At the GGA-PBEsol level, Cs$_{5}$AuO$_{2}$Se (P4/mmm) shows an elastic constant C$_{33}$ of 52.66 GPa, an elastic constant C$_{44}$ of 5.09 GPa, a median of the energy distribution of optical transitions of 5.824 eV, a Poisson's ratio (Voigt–Reuss–Hill average) of 0.332, a polycrystalline longitudinal sound velocity of 2.577 km s⁻¹ and a speed of sound (shear waves, polycrystal) of 1.291 km s⁻¹.